formula  symmetry  case  theory  remark  result  lab value
germanium diselenide (GeSe2)  No. 122  -  DFT (LDA)  -  calculated widest gap near the Fermi level 1.550 eV; calculated gap between filled and empty levels 1.550 eV  GeSe2 (amorphous, glass): optical gap = 2.24 eV (approximate)
(001)-oriented SnZnO2 surface  No. 2  22.2-Å-thick slab  HISS  -  calculated smallest direct gap 2.883 eV  -
(10-10)-oriented V2CrB6 surface  No. 191  13.3-Å-thick slab  DFT-PBEsol  -  surface energy 3.43 J/m²  -
(010)-oriented In4GaP4Sb surface  No. 44  6.3-Å-thick slab  DFT-r2SCAN  -  surface energy 0.68 J/m²  -
(101)-oriented Lu2BiO2 surface  No. 139  10.9-Å-thick slab  r²SCAN+D3(BJ)-ATM  doubtful  work function 2.55 eV  -
PtPd3Se8  No. 12  neutral Pt self-interstitial, relative to the pure elements, supercell of 36 atoms  rVV10  -  formation energy 0.43 eV  -
Li3Ti4O8  C2/m  Hf substituting for Ti (site 1 of 3), 25% Hf  DFT-r2SCAN  -  lattice constant a 8.144 Å; lattice constant b 8.458 Å; lattice constant c 5.781 Å; mean distance from the doped site to its 6 nearest neighbours 2.086 Å; change in volume per atom 4.594 %  -
MgZn2O3  No. 6  -  DFT-r2SCAN  -  lattice constant a 5.558 Å; lattice constant b 3.232 Å; lattice constant c 7.883 Å  -